Simulation summary

W (110), bare, HfCl4 adsorbed on a full inhibitor layer of (tert-butyl)(dimethylamino)dimethylsilane (bound by SiMe2(tBu)(NMe2) → SiC8H20N* + ½ H2; 2.0 per nm²), less one molecule per cell,, 1.48 nm² surface unit cell by transition-state theory on r2SCAN+rVV10 (remark: not checked against measurements; with estimated vibrations) -> E<sub>a</sub>(molecular desorption, 250 °C) in the Arrhenius rate law 3.35 eV, log10 of the pre-exponential for desorption of the adsorbed molecule without reaction, in s⁻¹, at 250 °C 18.3, log10 of the first-order rate constant for molecular desorption in s⁻¹ at 150 °C -21.6, log10 of the first-order rate constant for molecular desorption in s⁻¹ at 250 °C -14.0, log10 of the first-order rate constant for molecular desorption in s⁻¹ at 350 °C -8.8
aminated (001) surface of monoclinic HfO<sub>2</sub> with bridging NH<sub>2</sub> and OH densities of 3.8 and 3.8 nm⁻², respectively, tetrakis(dimethylamido)hafnium adsorbed, 1.06 nm² surface unit cell by transition-state theory on HSE06-D3(BJ)//r2SCAN+rVV10 (remark: not checked against measurements; crowded by its periodic images; the slab has a lower form) -> E<sub>a</sub>(molecular desorption, 250 °C) in the Arrhenius rate law 1.53 eV, log10 of the first-order rate constant for molecular desorption in s⁻¹ at 150 °C 5.6, log10 of the first-order rate constant for molecular desorption in s⁻¹ at 250 °C 9.1, log10 of the first-order rate constant for molecular desorption in s⁻¹ at 350 °C 11.5, log10 of the first-order rate constant for molecular desorption in s⁻¹ at 450 °C 13.2